{"formula": "Cr₂MnO₆Sn", "sg": "R3", "xc": "r²SCAN+U", "spontaneous polarisation [μC cm⁻²]": 84.6, "upper bound on the polarization switching barrier [meV atom⁻¹]": 130, "upper bound on the polar well depth [meV atom⁻¹]": 130, "upper bound on the ideal switching field [MV/cm]": 36.4, "energy difference ΔE (non-polar reference minus polar structure) [meV atom⁻¹]": 130}
{"formula": "SnNbO4", "sg": "Cm", "xc": "DFT-r2SCAN", "spontaneous polarisation [μC cm⁻²]": 73.3, "upper bound on the polarization switching barrier [meV atom⁻¹]": 209, "upper bound on the polar well depth [meV atom⁻¹]": 108, "upper bound on the ideal switching field [MV/cm]": 200, "energy difference ΔE (non-polar reference minus polar structure) [meV atom⁻¹]": 177}
{"formula": "Mg3Al2Se6", "sg": "R3", "xc": "r²SCAN+rVV10", "spontaneous polarisation [μC cm⁻²]": 53.2, "upper bound on the polarization switching barrier [meV atom⁻¹]": 77.6, "upper bound on the polar well depth [meV atom⁻¹]": 60.8, "upper bound on the ideal switching field [MV/cm]": 33.5, "energy difference ΔE (non-polar reference minus polar structure) [meV atom⁻¹]": 60.8}
{"formula": "MgCdS2", "sg": "P3m1", "xc": "DFT-r2SCAN", "spontaneous polarisation [μC cm⁻²]": 53.9, "upper bound on the polarization switching barrier [meV atom⁻¹]": 71.8, "upper bound on the polar well depth [meV atom⁻¹]": 71.8, "upper bound on the ideal switching field [MV/cm]": 24.1, "energy difference ΔE (non-polar reference minus polar structure) [meV atom⁻¹]": 71.8}
{"formula": "Ba₂HfS₅Zn", "sg": "Cmc2₁", "xc": "r²SCAN+rVV10", "spontaneous polarisation [μC cm⁻²]": 24.6, "upper bound on the polarization switching barrier [meV atom⁻¹]": 92.5, "upper bound on the polar well depth [meV atom⁻¹]": 92.5, "upper bound on the ideal switching field [MV/cm]": 45.0, "energy difference ΔE (non-polar reference minus polar structure) [meV atom⁻¹]": 92.5}
{"formula": "ordered Mg₀.₅Zn₀.₅O", "sg": "Pna2₁", "xc": "DFT-r2SCAN", "spontaneous polarisation [μC cm⁻²]": 80.8, "upper bound on the polarization switching barrier [meV atom⁻¹]": 27.7, "upper bound on the polar well depth [meV atom⁻¹]": 9.2, "upper bound on the ideal switching field [MV/cm]": 17.7, "energy difference ΔE (non-polar reference minus polar structure) [meV atom⁻¹]": 9.2}
{"formula": "Cu2TiS3", "sg": "Cmc21", "xc": "DFT-r2SCAN", "spontaneous polarisation [μC cm⁻²]": 63.1, "upper bound on the polarization switching barrier [meV atom⁻¹]": 110, "upper bound on the polar well depth [meV atom⁻¹]": 110, "upper bound on the ideal switching field [MV/cm]": 34.6, "energy difference ΔE (non-polar reference minus polar structure) [meV atom⁻¹]": 110}
{"formula": "O₁₀P₂SrV₂", "sg": "Fdd2", "xc": "r²SCAN+U", "spontaneous polarisation [μC cm⁻²]": 20.0, "upper bound on the polarization switching barrier [meV atom⁻¹]": 18.5}
{"formula": "Li₂O₆SnTe", "sg": "Pnn2", "xc": "DFT-r2SCAN", "spontaneous polarisation [μC cm⁻²]": 49.2, "upper bound on the polarization switching barrier [meV atom⁻¹]": 103, "upper bound on the polar well depth [meV atom⁻¹]": 103, "upper bound on the ideal switching field [MV/cm]": 46.9, "energy difference ΔE (non-polar reference minus polar structure) [meV atom⁻¹]": 103}
{"formula": "BaO₆TaV", "sg": "P3", "xc": "DFT-r2SCAN", "spontaneous polarisation [μC cm⁻²]": 4.5, "upper bound on the polarization switching barrier [meV atom⁻¹]": 17.9, "upper bound on the polar well depth [meV atom⁻¹]": 17.9, "upper bound on the ideal switching field [MV/cm]": 67.1, "energy difference ΔE (non-polar reference minus polar structure) [meV atom⁻¹]": 17.9}
{"formula": "MgZrO3", "sg": "R3c", "xc": "DFT-r2SCAN", "spontaneous polarisation [μC cm⁻²]": 113, "upper bound on the polarization switching barrier [meV atom⁻¹]": 219, "upper bound on the polar well depth [meV atom⁻¹]": 219, "upper bound on the ideal switching field [MV/cm]": 43.3, "energy difference ΔE (non-polar reference minus polar structure) [meV atom⁻¹]": 219}
{"formula": "BeHgTe₂", "sg": "Pmc2₁", "xc": "r²SCAN+rVV10", "spontaneous polarisation [μC cm⁻²]": 53.0, "upper bound on the polarization switching barrier [meV atom⁻¹]": 239, "upper bound on the polar well depth [meV atom⁻¹]": 239, "upper bound on the ideal switching field [MV/cm]": 35.8, "energy difference ΔE (non-polar reference minus polar structure) [meV atom⁻¹]": 239}
{"formula": "ordered Cd₀.₇₅Zn₀.₂₅O", "sg": "Pmn2₁", "xc": "DFT-r2SCAN", "spontaneous polarisation [μC cm⁻²]": 67.6, "upper bound on the polarization switching barrier [meV atom⁻¹]": 22.5, "upper bound on the polar well depth [meV atom⁻¹]": 17.1, "upper bound on the ideal switching field [MV/cm]": 12.0, "energy difference ΔE (non-polar reference minus polar structure) [meV atom⁻¹]": 17.1}
{"formula": "BiCa₂O₆Sb", "sg": "R3", "xc": "DFT-r2SCAN", "spontaneous polarisation [μC cm⁻²]": 60.2, "upper bound on the polarization switching barrier [meV atom⁻¹]": 31.9, "upper bound on the polar well depth [meV atom⁻¹]": 13.2, "upper bound on the ideal switching field [MV/cm]": 20.4, "energy difference ΔE (non-polar reference minus polar structure) [meV atom⁻¹]": 13.2}
{"formula": "InNb₃O₉", "sg": "P2₁", "xc": "DFT-r2SCAN", "spontaneous polarisation [μC cm⁻²]": 4.4, "upper bound on the polarization switching barrier [meV atom⁻¹]": 5.0, "upper bound on the polar well depth [meV atom⁻¹]": 5.0, "upper bound on the ideal switching field [MV/cm]": 25.4, "energy difference ΔE (non-polar reference minus polar structure) [meV atom⁻¹]": 5.0}
{"formula": "boehmite (aluminium oxide hydroxide)", "sg": "Cmc2₁", "xc": "r²SCAN+rVV10", "spontaneous polarisation [μC cm⁻²]": 24.5, "upper bound on the polarization switching barrier [meV atom⁻¹]": 34.2, "upper bound on the polar well depth [meV atom⁻¹]": 34.2, "upper bound on the ideal switching field [MV/cm]": 44.0, "energy difference ΔE (non-polar reference minus polar structure) [meV atom⁻¹]": 34.2}
{"formula": "O₆ScVY₂", "sg": "R3", "xc": "r²SCAN+U", "spontaneous polarisation [μC cm⁻²]": 67.2, "upper bound on the polarization switching barrier [meV atom⁻¹]": 40.3}
{"formula": "KO₁₂Sb₃Zn₄", "sg": "R3", "xc": "DFT-r2SCAN", "spontaneous polarisation [μC cm⁻²]": 49.8, "upper bound on the polarization switching barrier [meV atom⁻¹]": 99.2, "upper bound on the polar well depth [meV atom⁻¹]": 99.2, "upper bound on the ideal switching field [MV/cm]": 40.0, "energy difference ΔE (non-polar reference minus polar structure) [meV atom⁻¹]": 99.2}
{"formula": "ordered MgTe₀.₅S₀.₅", "sg": "P3m1", "xc": "r²SCAN+rVV10", "spontaneous polarisation [μC cm⁻²]": 48.3, "upper bound on the polarization switching barrier [meV atom⁻¹]": 125, "upper bound on the polar well depth [meV atom⁻¹]": 125, "upper bound on the ideal switching field [MV/cm]": 35.9, "energy difference ΔE (non-polar reference minus polar structure) [meV atom⁻¹]": 125}
{"formula": "CaNi₂O₆Te", "sg": "R3", "xc": "r²SCAN+U", "spontaneous polarisation [μC cm⁻²]": 75.9, "upper bound on the polarization switching barrier [meV atom⁻¹]": 200, "upper bound on the polar well depth [meV atom⁻¹]": 61.4, "upper bound on the ideal switching field [MV/cm]": 144, "energy difference ΔE (non-polar reference minus polar structure) [meV atom⁻¹]": 61.4}
{"formula": "calcium amidoborane", "sg": "C2", "xc": "r²SCAN+rVV10", "spontaneous polarisation [μC cm⁻²]": 2.4, "upper bound on the polarization switching barrier [meV atom⁻¹]": 7.5, "upper bound on the polar well depth [meV atom⁻¹]": 7.5, "upper bound on the ideal switching field [MV/cm]": 106, "energy difference ΔE (non-polar reference minus polar structure) [meV atom⁻¹]": 7.5}
{"formula": "Ga₂S₂Se", "sg": "Cc", "xc": "DFT-r2SCAN", "spontaneous polarisation [μC cm⁻²]": 60.9, "upper bound on the polarization switching barrier [meV atom⁻¹]": 113, "upper bound on the polar well depth [meV atom⁻¹]": 26.3, "upper bound on the ideal switching field [MV/cm]": 47.5, "energy difference ΔE (non-polar reference minus polar structure) [meV atom⁻¹]": 26.3}
{"formula": "Ca2FeAlO5", "sg": "Ima2", "xc": "r²SCAN+U", "spontaneous polarisation [μC cm⁻²]": 41.5, "upper bound on the polarization switching barrier [meV atom⁻¹]": 101, "upper bound on the polar well depth [meV atom⁻¹]": 101, "upper bound on the ideal switching field [MV/cm]": 51.2, "energy difference ΔE (non-polar reference minus polar structure) [meV atom⁻¹]": 101}
{"formula": "PbBi2Nb2O9", "sg": "Cmc21", "xc": "DFT-r2SCAN", "spontaneous polarisation [μC cm⁻²]": 68.6, "upper bound on the polarization switching barrier [meV atom⁻¹]": 11.4, "upper bound on the polar well depth [meV atom⁻¹]": 11.4, "upper bound on the ideal switching field [MV/cm]": 2.9, "energy difference ΔE (non-polar reference minus polar structure) [meV atom⁻¹]": 11.4}